{"formula": "(2×2)-O/Ru(0001) (0.25 ML, hcp hollow)", "case": "surface Ru atom (bonded to 9 Ru, and to N of the adsorbate; 1.1 Å below the adsorbate-free surface's top heavy atom) beside intact adsorbed HNEtMe, adsorption density 0.99 nm⁻²", "xc": "RPBE ΔSCF on r²SCAN+rVV10 geometries", "remark": "its lab check passed, but had no case like this", "Ru 3d5/2 core-level binding energy relative to EF (calibrated against one experimental peak) [eV]": 279.69, "ΔEB(Ru 3d5/2) relative to the substrate line [eV]": -0.31}